Computed values

Task: estimate the mBEEF result for Si6Ge5C (P31m).
Answer: energy of mixing ΔE_mix (reference states: SiC and SiGe, both in space group P63mc) 121.0 meV/atom